Calculated properties

r2SCAN run on orthorhombic TaRbN2 (Pna21), temperature: 300 finished: maximum directional lattice thermal conductivity at 300 K from the Boltzmann transport equation with r2SCAN = 1.96 W/m-K, r2SCAN-BTE orientationally averaged lattice thermal conductivity at 300 K in the isotopically pure limit = 1.62 W/m-K, four-phonon scattering rate of heat-carrying phonons normalized to their total rate at 300 K (Boltzmann equation, r2SCAN functional) = 22.9 %, κ-weighted median phonon MFP (r2SCAN, BTE, 300 K) = 3.9 nm, a-axis lattice thermal conductivity at 300 K (r2SCAN, phonon BTE) = 1.32 W/m-K, b-axis κ_l at T = 300 K obtained by solving the BTE with the r²SCAN functional = 1.96 W/m-K
PBEsol run on tetragonal Ru3Ti2Sc (P4/mmm), (001) facet finished: work function Φ = 2.75 eV
HSEsol, of the electrons alone, at long wavelengths run on orthorhombic NbZrBiO6 (Pna21) finished: refraction index = 2.296, refractive index anisotropy (Δn) = 0.078
r2SCAN+U run on triclinic Ti5Mn6Ge7O30 (P-1) finished: shear modulus of elasticity = 60 GPa, E = 157 GPa
HSE06 run on monoclinic Al3Ga2B3O12 (P21/c) finished: calculated VBM–CBM gap = 6.51 eV
r2SCAN+rVV10 run on trigonal Mn2LuPbTe8 (P3m1) finished: redness minus yellowness (a* − b*) = 5.0
r2SCAN run on tetragonal BeMgSe2 (I-42d) finished: shear modulus of elasticity = 30 GPa, E = 78 GPa
r2SCAN run on orthorhombic Ac3SbO3 (Pnma) finished: volume = 24.8 Å³/atom